| formula | symmetry | theory | result |
|---|---|---|---|
| SnNb3(PO4)6 | R3, rhombohedral | HSE | computed minimum direct energy gap 1.06 eV |
| TbOs2 | P63/mmc | r²SCAN | shear modulus 48.0 GPa; modulus of elasticity 135 GPa; Poisson coefficient 0.40; mass density 16.7 g cm⁻³; bulk modulus (K) 225 GPa; A^U 0.13 |
| Ra4Cu2Sc2O9 | Fmmm, orthorhombic | r²SCAN | abs(m_spin) on Cu (SOC) 0.22 Bohr magnetons |
| K4Re2OCl10 | I4/mmm, tetragonal | r2SCAN+rVV10 | 3p-projected electron count per Cl site in the occupied bands 5.5; occupied Cl 3p band centre relative to the VBM -3.24 eV |
| KTaN2 | I-42d | r2SCAN shifted to the HSE06 gap | optical absorption edge at 1 μm⁻¹ (direct transitions only) 3.75 eV; computed absorption onset energy minus bandgap 0.07 eV; optical absorption edge at 10 μm⁻¹ (direct transitions only) 4.00 eV; α_direct at λ = 589 nm 0.00 per μm; limiting efficiency of a 0.5-micrometre-thick solar cell based on the direct absorption spectrum 0.4 % |
| SnIrSe | P21/c | r²SCAN | splitting of the top two valence bands 0.41 eV |
| Ba2Sn8Sb | P-1, triclinic | r²SCAN | 5p-projected electron count per Ba site in the occupied bands 6.0; centre of gravity of the occupied Ba 5p states with respect to the Fermi energy -13.92 eV; 5s-projected electron count per Sn site in the occupied bands 1.6; centre of gravity of the occupied Sn 5s states with respect to the Fermi energy -6.92 eV; 5p-projected electron count per Sn site in the occupied bands 2.7; centre of gravity of the occupied Sn 5p states with respect to the Fermi energy -2.72 eV |
| Mg2CoRuAs2 | Ibam | r²SCAN | incompressibility 108 GPa |
| ZrPtZn2 | F-43m, cubic | r²SCAN | unscreened free-carrier plasma energy ħω_p 2.95 eV; lowest plasmon frequency 14.43 eV; LSPR quality factor −ε′/ε″ (λ = 633 nm) 0.10; solar absorptance of an opaque sample 47 %; VLT (10 nm film) 27 %; average interband dielectric loss factor ε″ over the 800–2500 nm band 22 |
| Li2Ta2O3F6 | P3121, trigonal | r²SCAN | incompressibility 48 GPa |
| Cs2PdTeS | Imm2, orthorhombic | r2SCAN+rVV10 | electron effective mass m* 1.10 m₀ |
| Cr2Rh6Pt | C2/m, monoclinic | r²SCAN | average volume per atom 13.8 A^3/atom |
| W3Ga | Pm-3n, cubic | r²SCAN | plasma frequency 4.75 eV; rms band velocity at the Fermi level 6.03 ×10⁵ m/s; resistivity–mean free path product (ρλ) 13.3 ×10⁻¹⁶ Ω m² |
| C10H10BrO5P | P-1, triclinic | r2SCAN+rVV10 | computed energy gap 2.64 eV |
| NbTeSe4 | C2/c, monoclinic | r2SCAN+rVV10 | mass density 5.90 g cm⁻³ |
| Ca4Mn3TiO10 | P1, triclinic | r2SCAN+U | average volume per atom 12.9 A^3/atom |
| Hf3Ni2Ge3 | Cmcm, orthorhombic | r²SCAN | average volume per atom 15.9 A^3/atom |
| BaAg2Te2 | P-1 | r2SCAN+rVV10 | incompressibility 39 GPa |
| Eu3Pd4As4 | Pmmm, orthorhombic | r²SCAN | nearest-neighbour bond length d(Pd–As) 2.44 Å; nearest-neighbour bond length d(Eu–As) 3.18 Å; nearest-neighbour bond length d(Eu–Pd) 3.19 Å |
| C2H4CuN8O2 | P-1, triclinic | r2SCAN+rVV10 | avg. Bader vol. (Cu) 9.9 Å3; avg. Bader vol. (C) 6.6 Å3; avg. Bader vol. (O) 16.6 Å3; avg. Bader vol. (N) 12.1 Å3; avg. Bader vol. (H) 1.7 Å3 |
| (C4N4S4Cl2)(PF6) | C2/c, monoclinic | r2SCAN+rVV10 | 3p-projected electron count per S site in the occupied bands 3.5; occupied S 3p band centre relative to the VBM -4.51 eV; 3p-projected electron count per Cl site in the occupied bands 4.9; occupied Cl 3p band centre relative to the VBM -3.93 eV; 2p-projected electron count per F site in the occupied bands 5.6; occupied F 2p band centre relative to the VBM -5.36 eV |
| HfTiZn4 | Pmmm, orthorhombic | r²SCAN | electronic density of states N(EF) with SO coupling 0.65 per eV per atom; binding energy per atom relative to free atoms (SOC included) 3.00 eV/atom |
| InZr3Te6 | P21/m, monoclinic | r2SCAN+rVV10 | plasma frequency 1.53 eV; rms band velocity at the Fermi level 3.20 ×10⁵ m/s; resistivity–mean free path product (ρλ) 70.6 ×10⁻¹⁶ Ω m²; minimum unscreened plasma frequency 0.59 eV; largest intraband plasma frequency 2.49 eV; ρ × λ (best axis) 27.1 ×10⁻¹⁶ Ω m² |
| Sc4GePTe2 | P2/m | r²SCAN | real part of the dielectric constant at a wavelength of 633 nm 5.6; dielectric loss factor ε″ at 633 nm wavelength 13 |